DFT results

| Formula | Case | Functional | Remark | Reaction energy from total electronic energies [eV] | ΔrG at 200 °C, pi = 1 bar for every gas [eV] | ΔrG at 300 °C, pi = 1 bar for every gas [eV] | ΔrG at 400 °C, pi = 1 bar for every gas [eV] |
|---|---|---|---|---|---|---|---|
| reaction 1/2 [ScBr3]2(g) + 5/2 SiH3CH3(g) → ScSi(s) + 3/2 SiBr2(g) + 5/2 H2(g) + 5/2 CH4(g) | - | r2SCAN+rVV10//rev-vdW-DF2 | this method missed its lab check, putting depositions too far uphill | 3.14 | 1.20 | 0.81 | 0.42 |
| the reaction 5 Ti(CH3)2Cp2(g) + 9 SiH2I2(g) → Ti5Si3(s) + 10 CpH(g) + 6 SiHI3(g) + 5 C2H4(g) + 6 H2(g) | - | RPBE//rev-vdW-DF2 | this method missed its lab check, putting depositions too far uphill | 4.66 | -4.63 | -6.41 | -8.16 |
| reaction Co(iPr-amd)2(g) + 12 H2O2(g) → Co(s) + 12 CO2(g) + 4 HCN(g) + 27 H2(g) | iPr-amd: N,N'-diisopropylacetamidinate | optB88-vdW//rev-vdW-DF2 | this method missed its lab check, putting depositions too far uphill | -20.78 | -44.41 | -48.15 | -51.93 |
| reaction WH2Cp2(g) + 5 HCHO(g) → W(s) + 5 C2H2(g) + 5 CO(g) + 6 H2(g) | - | optB88-vdW//rev-vdW-DF2 | this method missed its lab check, putting depositions too far uphill | 11.84 | 3.56 | 2.12 | 0.65 |
| reaction Mo((CH3)3CN)2(N(CH3)2)2(g) + Si2H6(g) → MoSi2(s) + 2 (CH3)3CNH2(g) + 2 CH3NCH2(g) + 2 H2(g) | - | optB88-vdW//rev-vdW-DF2 | this method missed its lab check, putting depositions too far uphill | -0.33 | -2.82 | -3.33 | -3.83 |
| reaction Rh(acac)3(g) + 3/2 chd(g) → Rh(s) + 3 Hacac(g) + 3/2 C6H6(g) | Hacac: acetylacetone (enol), acac: acetylacetonate, chd: 1,3-cyclohexadiene | optB88-vdW//rev-vdW-DF2 | this method missed its lab check, putting depositions too far uphill | -0.79 | -2.62 | -2.96 | -3.29 |
| reaction Cu(hfac)2(g) + chd(g) → Cu(s) + 2 Hhfac(g) + C6H6(g) | Hhfac: hexafluoroacetylacetone (enol), chd: 1,3-cyclohexadiene, hfac: hexafluoroacetylacetonate | rev-vdW-DF2 | this method missed its lab check, putting depositions too far uphill | -1.24 | -2.11 | -2.28 | -2.44 |
| the reaction Ru(EtCp)(dmpd)(g) + 9 CH3OH(g) → Ru(s) + 9 CO(g) + 14 CH4(g) | dmpd: 2,4-dimethylpentadienyl | rev-vdW-DF2 | this method missed its lab check, putting depositions too far uphill | 0.07 | -10.02 | -11.82 | -13.61 |
| gas–solid reaction 5 MoI4(g) + 3 SiHCl3(g) + 3 H2(g) → Mo5Si3(s) + 10 I2(g) + 9 HCl(g) | - | r2SCAN+rVV10//rev-vdW-DF2 | this method missed its lab check, putting depositions too far uphill | 11.50 | 7.05 | 6.17 | 5.31 |
| reaction Ni(iPr-amd)2(g) + AlI3(g) → NiAl(s) + HiPr-amd(g) + CH3CHCH2(g) + 2/3 CH3CCH(g) + CH3CN(g) + HCN(g) + 5/3 H2(g) + 3/2 I2(g) | HiPr-amd: N,N'-diisopropylacetamidine, iPr-amd: N,N'-diisopropylacetamidinate | RPBE//rev-vdW-DF2 | this method missed its lab check, putting depositions too far uphill | 4.27 | -0.80 | -1.71 | -2.61 |
| reaction Ir(hfac)(CO)2(g) + HCOOH(g) → Ir(s) + 2 CF3CHO(g) + 4 CO(g) + 1/2 H2(g) | hfac: hexafluoroacetylacetonate | RPBE//rev-vdW-DF2 | this method missed its lab check, putting depositions too far uphill | 3.79 | -0.16 | -0.88 | -1.60 |
| reaction Ti(CH3)2Cp2(g) + 6 SiH2I2(g) → TiSi2(s) + 6 C2H4(g) + 4 SiI2(g) + 4 HI(g) | - | RPBE//rev-vdW-DF2 | this method missed its lab check, putting depositions too far uphill | 6.90 | 1.78 | 0.72 | -0.34 |